Computed values

ceria (CeO₂), Niᵢ defect; G₀W₀@r2SCAN + r2SCAN relaxation energies (remark: a lower state may be missing; a charge may not be stable; less sure for a partly filled d or f shell; r2SCAN misplaces the host's 4f levels; the host's gap may be too narrow; a doubtful quasiparticle; not converged with the cell's size; not checked against measurements); transition level above valence band (+1/0) 3.06 eV
alpha-quartz SiO₂ in P3₂21, (Cuᵢ–C_O) defect complex, minimum-energy configuration at every charge state; r2SCAN meta-GGA (remark: the spin is unsure; not checked against measurements); transition level above valence band (+1/0) 2.30 eV; pressure coefficient of the transition level's height above the valence band (+1/0) 50 meV/GPa; pressure coefficient of the transition level's depth below the conduction band (+1/0) 43 meV/GPa
cristobalite-like GeSe₂ in I-42d, Niᵢ defect; DD-RSH-CAM (remark: a lower state may be missing; less sure for a partly filled d or f shell; this method missed its lab check); transition level above valence band (+2/+1) 1.56 eV; transition level below conduction band (+2/+1) 1.29 eV; transition level above valence band (+1/-1) 2.27 eV; transition level below conduction band (+1/-1) 0.58 eV
cubic TiSrO₃, Ba_Ti defect; DD-RSH-CAM; transition level above valence band (0/-2) 2.05 eV; transition level below conduction band (0/-2) 2.22 eV